Simulation summary

compound & symmetry & system & functional & remark & result \\
\hline
substitutional N on the O site plus added H near the a-SiO$_2$/a-InGaZnO$_4$ heterointerface (interface model 2) & - & depth in a-SiO$_2$ = 1.8 Å, relative to interface 1 & DFT (r2SCAN) & one site in one model; not checked against measurements & passivation reaction energy (negative if exothermic) exchanging atoms with H2 molecules (Fermi level at mid-gap of amorphous InGaZnO4) -2.66 eV \\
the reaction CH3C(CH3)N* → CH3C(CH2)N* + H* on Mo(110) & - & - & harmonic transition-state theory on optB88-vdW//rev-vdW-DF2 & the same calculation in rev-vdW-DF2 missed its lab check on barriers & log10 of the forward rate constant in s⁻¹ (200 °C) 7.3; log10 of the forward rate constant in s⁻¹ (300 °C) 8.2; log10 of the forward rate constant in s⁻¹ (400 °C) 8.9; log10 of the backward rate constant in s⁻¹ (300 °C, per site at unit coverages) 2.9 \\
Σ25 (710)[001] symmetric tilt grain boundary in fcc Al & - & - & DFT (r2SCAN) & this method missed its lab check & grain boundary energy 0.623 J/m²; excess volume per area 0.34 Å \\
reaction SiH$_2$(OH)$_2$(g) + e⁻ → SiH(OH)$_2$(g) + H⁻(g) & - & - & CCSD(T)//ωB97X-D3(BJ) & not checked against measurements & thermochemical threshold energy at 0 K 3.33 eV \\
TaN & P-6m2 & cleavage on the (10-10) plane, WC-type structure, cut between atomic planes 1.70 Å apart, with N outermost on one side and Ta on the other & DFT (r2SCAN) & - & density of broken bonds 23.6 per nm²; longitudinal elastic stiffness along the plane's normal 677 GPa \\
N DB with two Al back bonds and one Ga back bond near the Si$_3$N$_4$/Al$_{0.25}$Ga$_{0.75}$N interfaces on the polar faces & - & 0.8 Å into the Al0.25Ga0.75N from interface 2, the N face, (000-1), of Al0.25Ga0.75N against Si3N4, total charge 0, reaction: N• + H2 → N-H + H & hybrid DFT (HSE06) & one path at one site in one model; the released atom ends up bonded, not free; not checked against measurements & energy of the transition state relative to the neutral dangling bond alone and H2 in the gas 0.41 eV; reaction energy from separated reactants to separated products -0.30 eV \\
single Ir atom on freestanding monolayer 1H-WS$_2$ with a V_W defect & - & - & HSE06+rVV10 on r2SCAN+rVV10 geometries & the same calculation in r2SCAN+rVV10 missed its lab check & binding energy (at its deepest site, against the free atom, positive if bound) 10.65 eV; energy relative to an adatom on the pristine sheet (at its deepest site) -7.96 eV \\
zinc-blende SiGe & F-43m & interstitial H, an ordered alloy, net spin 1 μB at charge 0 and 0 μB at charge -1 & HISS & one charge is never the lowest (negative U); from an extrapolated curve; such barriers missed their lab check, and real ones can be far lower & classical capture barrier from the configuration-coordinate curves (electron capture at charge 0) 0.33 eV \\
gaseous Rh(PMe3) & - & name: (trimethylphosphine)rhodium & ωB97M-V//ωB97X-D3(BJ) & - & ground-state spin multiplicity 2 \\
isolated slab with 6 metal-atom layers built from bulk ferroelectric Pca21 HfO$_2$ in the (100) orientation & - & polar axis ∥ c, uncapped, 1×2 cell, Hf-site Y doping in the first subsurface cation plane, 2 Y and 1 O vacancy per 51 Å² & one-shot HSE06 on r2SCAN+rVV10 orbitals and geometries & the same calculation in r2SCAN+rVV10 missed its lab check; the doped film is only metastable with the dopants in the middle & segregation energy from the film's middle (negative if favorable) -0.165 eV per Y \\
the transition state of the gas-phase reaction Hf(N(CH3)2)3Cp + Si(OH)(NH2)3 → Hf(OSi(NH2)3)(N(CH3)2)3 + CpH & - & singlet path; second reactant: a molecular model of a silanol on nitride; surface modeled: silicon nitride & ωB97X-D3(BJ) & another of the model's groups binds in the highest saddle, which may lie too low & Hf-C distance (breaking bond) 2.84 Å; Hf-C Mayer bond order (breaking bond) 0.53; H-O distance (breaking bond) 1.25 Å; H-O Mayer bond order (breaking bond) 0.37; Hf-O distance (forming bond) 2.19 Å; Hf-O Mayer bond order (forming bond) 0.54 \\
subsurface interstitial N under the Al/Ir-terminated IrAl(110) surface & - & 2.0 N atoms/nm², most stable site 2.15 to 4.3 Å deep & RPBE on rescaled rev-vdW-DF2 geometries & the same calculation in rev-vdW-DF2 missed its lab check on pure metals; a whole plane shifted sideways, so it may depend on the slab's size & absorption energy (N taken from gaseous NH3 minus 3/2 H2, negative if exothermic) 4.40 eV; energy relative to N on the surface 2.88 eV \\
romarchite (SnO) & - & silver on the tin site (AgSn) & hybrid DFT (HSE06) & this method missed its lab check & highest stable charge 0.00 e; lowest stable charge -1 e \\
orthorhombic HfO$_2$(100) film on an amorphous SiO$_2$ substrate & - & mean line of the regular O atoms inside the orthorhombic HfO2 in a stack & PBEsol on HSE06 geometries & one small model of the interface & standard deviation over atoms of the initial-state O 1s shift 0.20 eV \\
low-density amorphous InGaZnO$_4$ (5.53 g/cm³) with one O atom replaced by F & - & threefold O site in the pristine host, with Ga at 1.85 Å and Zn at 1.87 and 1.97 Å & HISS & a learned potential made the glass; not checked against measurements; one site in one model; includes a lasting rearrangement of the glass & transition level below conduction band (+1/-1) -0.68 eV \\
bimolecular gas-phase abstraction step Cl + SiH$_2$I$_2$ → SiHI$_2$ + HCl & - & - & ωB97M-V//ωB97X-D3(BJ) & this method missed its lab check on activation energies; a lower saddle may exist & activation enthalpy at 298 K (from separated reactants, doublet path) -5.4 kJ/mol \\
cluster of 4 Mo atoms on a MoSe$_2$ monolayer & - & non-reacted adsorption configuration & DFT (PBEsol) & the same calculation in r2SCAN+rVV10 missed its lab check; rests on an intact structure that is metastable against reacting with the surface & energy of the heaped or upright form less the flat-lying form -0.86 eV \\
Co substituting for Sc at the Σ3 (112)[1-10] symmetric tilt grain boundary in L1_2 Al$_3$Sc & - & replacing the least crowded scandium atom, one solute atom for every 1.64 nm² & DFT (r2SCAN) & not checked against measurements & segregation energy from a substitutional site in bulk Al3Sc (negative if bound) -0.84 eV \\
reaction CoCp(CO)2* → Co(CO)2* + (Cp)* on Co/Si-terminated CoSi2(110) & - & - & harmonic transition-state theory on RPBE//rev-vdW-DF2 & it probably has a faster way to split & log10 of the forward rate constant in s⁻¹ (200 °C) 11.5; log10 of the forward rate constant in s⁻¹ (300 °C) 11.9; log10 of the forward rate constant in s⁻¹ (400 °C) 12.2; log10 of the backward rate constant in s⁻¹ (300 °C, per site at unit coverages) 6.7; log10 of the reaction probability per collision from the gas (300 °C) -4.1 \\
bare Ru(0001) & - & reaction Ru(chd)(CO)3 → Ru(chd)(CO)2* + CO* (Ru(chd)(CO)3 = tricarbonyl(1,3-cyclohexadiene)ruthenium) at a full inhibitor layer of (dimethylamino)trimethylsilane (bound by SiMe3(NMe2) → SiC5H14N* + ½ H2; 1.9 per nm²), 1.57 nm² cell & optB88-vdW//r2SCAN+rVV10 & not checked against measurements; the inhibitors move aside, over an unknown barrier & reaction energy (from the separated reactants to the adsorbed products) -2.39 eV \\
CaAl$_4$ & I4/mmm, no. 139 & oxygen at an interstitial site ($\mathrm{O_{i}}$) & r2SCAN + defect scattering theory & not checked against measurements & residual resistivity in the dilute limit (averaged over directions) 32.5 μΩ cm per at.%; residual resistivity in the dilute limit (along a) 21.5 μΩ cm per at.%; residual resistivity in the dilute limit (along c) 54.5 μΩ cm per at.% \\
a random fcc Cu0.25Pd0.75 alloy & - & - & DFT (r2SCAN) & - & lattice constant a 3.840 Å; mean Cu-Cu bond length 2.694 Å; mean Cu-Pd bond length 2.686 Å; mean Pd-Pd bond length 2.739 Å \\
wurtzite GaN with Yb on 25% of the cation sites & - & stress-free, one quasi-random Ga36Yb12N48 cell, lowest unconstrained path found for polarization reversal in 48 formula units & HSE06 on r2SCAN+rVV10 geometries & not checked against measurements & switching barrier 75.1 meV per formula unit \\
In-Ga-O in the amorphous phase (In:Ga at. ratio 1:1) & - & O atom (bonded to 4 In; 2.83 Å from the defect) at interstitial H (charge -1; as a hydroxyl; nearest metals In at 2.4 Å, In at 2.5 Å, Ga at 2.8 Å, In at 2.9 Å and In at 3.0 Å) & DFT (r2SCAN) & not checked against measurements; a learned potential made the glass; it may ionize in a larger cell; metals trap two of the electrons, and in HSE06 such forms are almost never as stable as charge +1; includes a lasting rearrangement of the glass; without the cell's charged background, about 0.2 eV higher per unit of positive charge; with the core hole its sign may differ & initial-state O 1s binding-energy shift (relative to its element's mean in the defect-free film) -0.34 eV; initial-state O 1s binding-energy shift (relative to the same atom without the defect) -0.40 eV \\
the aqueous cleavage of the In-As bond of In(OH)2(H2O)-AsH2 (a cluster model of InAs) by HF & - & 3 further explicit waters, etchant at 1 mol/L, a path on which the metal first binds the new group & DLPNO-CCSD(T)/CBS//B3LYP-D4 plus ωB97M-V/SMD solvation & this method missed its lab check; includes the metal's uptake of water; the metal may hold too few waters & Gibbs energy of the reactant complex relative to the separated reactants (25 °C) -10.9 kJ/mol; Gibbs energy of the first intermediate relative to the separated reactants (with the bond whole and a new group other than water on the metal, 25 °C) 11.1 kJ/mol; Gibbs energy of the second transition state relative to the separated reactants (3 H transfers, 25 °C) 77.0 kJ/mol; Gibbs energy of the second intermediate relative to the separated reactants (with the bond whole and a new group other than water on the metal, 25 °C) 20.9 kJ/mol; Gibbs energy of the third transition state relative to the separated reactants (In-As breaks, 25 °C) 37.1 kJ/mol; Gibbs energy of the product complex relative to the separated reactants (25 °C) 17.5 kJ/mol \\
non-crystalline In–Ga–Zn oxide with [In]:[Ga]:[Zn] = 4:2:3 & - & O atom (bonded to 1 In and 3 Zn; 3.15 Å from the defect) at interstitial H (charge +1; as a hydroxyl; nearest metals Ga at 2.3 Å, Zn at 2.4 Å, Ga at 2.8 Å, In at 3.1 Å and Zn at 3.2 Å) & DFT (r2SCAN) & not checked against measurements; a learned potential made the glass; without the cell's charged background, about 0.2 eV higher per unit of positive charge; with the core hole its sign may differ & initial-state O 1s binding-energy shift (relative to its element's mean in the defect-free film) -0.11 eV; initial-state O 1s binding-energy shift (relative to the same atom without the defect) -0.07 eV \\
amorphous Al2O3 with 7.2 OH per nm² & - & reaction PH3 → PH2* + H* (with the H going to the surface's O), 1.11 nm² cell & ωB97M-V//r2SCAN+rVV10 & r2SCAN+rVV10 missed its lab check on barriers; one patch of a glass that a learned potential made; other bonds change too; the slab has a lower form & transition-state energy (relative to the separated reactants) 0.99 eV \\
NO on F-terminated monoclinic ZrO$_2$(-111), 18.0 F per nm² & - & coverage 0.75 × 10¹⁴ cm⁻², molecular state & RPBE-D3//r2SCAN+rVV10 & not checked against measurements; the surface is metastable, as it has a lower form & adsorption energy (negative if bound) -0.19 eV \\
zinc-blende BP & F-43m & C on P's site, charge -1, no free-carrier scattering, 1e20 defects/cm³ & HSE06 (partly with r2SCAN force constants) + T-matrix and Boltzmann transport & the same calculation in r2SCAN missed its lab check on dopants that give free carriers; from a small supercell, whose images affect the defect strongly & lattice thermal conductivity at 300 K (with only the defect's mass change) 407 W/(m K); lattice thermal conductivity at 300 K (with only the defect's force-constant change) 471 W/(m K) \\
diamond cubic Si & Fd-3m, no. 227 & substitutional manganese dopant (MnSi) & DFT (r2SCAN) & - & unpaired electrons (charge +1) 2; unpaired electrons (charge 0) 3; unpaired electrons (charge -1) 4; local moment on the Mn atom (charge +1, in its PAW sphere) 3.21 μB; local moment on the Mn atom (charge 0, in its PAW sphere) 3.43 μB; local moment on the Mn atom (charge -1, in its PAW sphere) 3.61 μB \\
a-Si$_3$N$_4$ with an areal density of 4.3 per nm² for NH$_2$ and 4.3 per nm² for NH & - & reaction [C5H7O2]* + Hf(NO3)4 → NO3* + [C5H7O2]Hf(NO3)3 at a full inhibitor layer of acetylacetone (enol) (bound by Hacac + NH2* → C5H7O2* + NH3; 3.4 per nm²), 1.16 nm² supercell & optB88-vdW//r2SCAN+rVV10 & not checked against measurements; a higher saddle may lie on the way; from a constrained structure, not a true saddle; its edge-sharing tetrahedra may be unusually reactive; one patch of a glass that a learned potential made; the slab has a lower form & transition-state energy (relative to the separated reactants) 2.58 eV; activation barrier (from the adsorbed state) 4.28 eV \\
Ag-substituted TaSi$_2$(10-12) (Si-terminated, one Si → Ag, site depth 1.9 Å) & - & - & rev-vdW-DF2 & this method missed its lab check on pure metals & substitution energy (Ag taken from solid Ag, Si returned to solid Si) 2.42 eV; segregation energy (from the like site 4.2 Å deep, negative if this site is favored) 0.15 eV \\